{"compound": "LiTlTcF6", "space_group": "P-31c, no. 163", "method": "r²SCAN", "electron effective mass for density of states calculations [m_e]": 43, "effective density of states at the conduction band edge at 300 K [cm⁻³]": 7.1e+21, "spacing of the two lowest conduction bands in the spin channel of the CBM [eV]": 0.02, "hole effective mass [m_e]": 35, "valence-band density-of-states effective mass [m_e]": 20, "hole effective density of states (Nv) at 300 K [cm⁻³]": 2.3e+21}
{"compound": "C13H9F2NO", "space_group": "P-1, no. 2", "method": "r²SCAN+rVV10", "electron effective mass for density of states calculations [m_e]": 11, "effective density of states at the conduction band edge at 300 K [cm⁻³]": 9.4e+20, "energy separation between the two lowest conduction bands [eV]": 0.00, "hole effective mass [m_e]": 7.7, "valence-band density-of-states effective mass [m_e]": 6.5, "hole effective density of states (Nv) at 300 K [cm⁻³]": 4.2e+20}
{"compound": "Ba2Te3O8", "space_group": "C2/c, no. 15", "method": "r²SCAN+rVV10", "electron effective mass for density of states calculations [m_e]": 4.8, "effective density of states at the conduction band edge at 300 K [cm⁻³]": 2.7e+20, "energy separation between the two lowest conduction bands [eV]": 0.00, "hole effective mass [m_e]": 15, "valence-band density-of-states effective mass [m_e]": 16, "hole effective density of states (Nv) at 300 K [cm⁻³]": 1.6e+21}
{"compound": "RbPbI3", "space_group": "Pnma", "method": "r²SCAN+rVV10", "electron effective mass for density of states calculations [m_e]": 1.5, "effective density of states at the conduction band edge at 300 K [cm⁻³]": 4.4e+19, "energy separation between the two lowest conduction bands [eV]": 0.00, "hole effective mass [m_e]": 1.3, "valence-band density-of-states effective mass [m_e]": 2.1, "hole effective density of states (Nv) at 300 K [cm⁻³]": 7.5e+19}
{"compound": "Rb2MgBr4", "space_group": "I4/mmm, no. 139", "method": "r²SCAN+rVV10", "electron effective mass for density of states calculations [m_e]": 0.36, "effective density of states at the conduction band edge at 300 K [cm⁻³]": 5.4e+18, "energy separation between the two lowest conduction bands [eV]": 0.83, "hole effective mass [m_e]": 2.9, "valence-band density-of-states effective mass [m_e]": 5.1, "hole effective density of states (Nv) at 300 K [cm⁻³]": 2.9e+20}
{"compound": "Li2PtPoO6", "space_group": "Pnn2", "method": "r²SCAN", "electron effective mass for density of states calculations [m_e]": 0.69, "effective density of states at the conduction band edge at 300 K [cm⁻³]": 1.4e+19, "energy separation between the two lowest conduction bands [eV]": 0.92, "hole effective mass [m_e]": 2.4, "valence-band density-of-states effective mass [m_e]": 3.8, "hole effective density of states (Nv) at 300 K [cm⁻³]": 1.9e+20}
{"compound": "rhombohedral lanthanum cobalt manganese oxide", "method": "r²SCAN+U", "electron effective mass for density of states calculations [m_e]": 2.2, "effective density of states at the conduction band edge at 300 K [cm⁻³]": 8e+19, "spacing of the two lowest conduction bands in the spin channel of the CBM [eV]": 1.17, "energy distance to the bottom of the conduction band of opposite spin [eV]": 0.67, "hole effective mass [m_e]": 0.81, "valence-band density-of-states effective mass [m_e]": 2.0}
{"compound": "Sr2NI (strontium nitride iodide)", "space_group": "R-3m, no. 166", "method": "r²SCAN+rVV10", "electron effective mass for density of states calculations [m_e]": 1.2, "effective density of states at the conduction band edge at 300 K [cm⁻³]": 3.5e+19, "energy separation between the two lowest conduction bands [eV]": 1.23, "hole effective mass [m_e]": 11, "valence-band density-of-states effective mass [m_e]": 23, "hole effective density of states (Nv) at 300 K [cm⁻³]": 2.8e+21}
{"compound": "RbSnI2Br", "space_group": "P21/m, no. 11", "method": "r²SCAN+rVV10", "electron effective mass for density of states calculations [m_e]": 0.90, "effective density of states at the conduction band edge at 300 K [cm⁻³]": 2.2e+19, "energy separation between the two lowest conduction bands [eV]": 0.05, "hole effective mass [m_e]": 1.4, "valence-band density-of-states effective mass [m_e]": 2.4, "hole effective density of states (Nv) at 300 K [cm⁻³]": 9.1e+19}
{"compound": "K4Au6S5", "space_group": "P-62c, no. 190", "method": "r²SCAN+rVV10", "electron effective mass for density of states calculations [m_e]": 0.34, "effective density of states at the conduction band edge at 300 K [cm⁻³]": 4.9e+18, "energy separation between the two lowest conduction bands [eV]": 1.37, "hole effective mass [m_e]": 3.7, "valence-band density-of-states effective mass [m_e]": 6.3, "hole effective density of states (Nv) at 300 K [cm⁻³]": 4e+20}
{"compound": "La3NbO7", "space_group": "C2221, no. 20", "method": "r²SCAN", "electron effective mass for density of states calculations [m_e]": 3.7, "effective density of states at the conduction band edge at 300 K [cm⁻³]": 1.8e+20, "energy separation between the two lowest conduction bands [eV]": 0.01, "hole effective mass [m_e]": 2.4, "valence-band density-of-states effective mass [m_e]": 4.0, "hole effective density of states (Nv) at 300 K [cm⁻³]": 2e+20}
{"compound": "ZnRhF6", "space_group": "P-31c, no. 163", "method": "r²SCAN", "electron effective mass for density of states calculations [m_e]": 14, "effective density of states at the conduction band edge at 300 K [cm⁻³]": 1.3e+21, "spacing of the two lowest conduction bands in the spin channel of the CBM [eV]": 1.86, "hole effective mass [m_e]": 21, "valence-band density-of-states effective mass [m_e]": 34, "hole effective density of states (Nv) at 300 K [cm⁻³]": 5.1e+21}
{"compound": "Cs7NaSi8", "space_group": "Pa-3, no. 205", "method": "r²SCAN", "electron effective mass for density of states calculations [m_e]": 1.9, "effective density of states at the conduction band edge at 300 K [cm⁻³]": 6.7e+19, "energy separation between the two lowest conduction bands [eV]": 0.00, "hole effective mass [m_e]": 9.4, "valence-band density-of-states effective mass [m_e]": 9.0, "hole effective density of states (Nv) at 300 K [cm⁻³]": 6.7e+20}
{"compound": "cubic perovskite cesium manganese trifluoride", "method": "r²SCAN+U", "electron effective mass for density of states calculations [m_e]": 0.45, "effective density of states at the conduction band edge at 300 K [cm⁻³]": 7.7e+18, "spacing of the two lowest conduction bands in the spin channel of the CBM [eV]": 0.78, "hole effective mass [m_e]": 15, "valence-band density-of-states effective mass [m_e]": 38, "hole effective density of states (Nv) at 300 K [cm⁻³]": 6e+21}
{"compound": "ZnMnO(AsO4)", "space_group": "Pnma, no. 62", "method": "r²SCAN+U", "electron effective mass for density of states calculations [m_e]": 1.2, "effective density of states at the conduction band edge at 300 K [cm⁻³]": 3.4e+19, "spacing of the two lowest conduction bands in the spin channel of the CBM [eV]": 0.00, "energy distance to the bottom of the conduction band of opposite spin [eV]": 1.23, "hole effective mass [m_e]": 1.4, "valence-band density-of-states effective mass [m_e]": 0.82}
{"compound": "Sr6BiFe(BO3)6", "space_group": "R-3, no. 148", "method": "r²SCAN+U", "electron effective mass for density of states calculations [m_e]": 17, "effective density of states at the conduction band edge at 300 K [cm⁻³]": 1.8e+21, "spacing of the two lowest conduction bands in the spin channel of the CBM [eV]": 0.00, "energy distance to the bottom of the conduction band of opposite spin [eV]": 2.45, "hole effective mass [m_e]": 4.9, "valence-band density-of-states effective mass [m_e]": 6.4}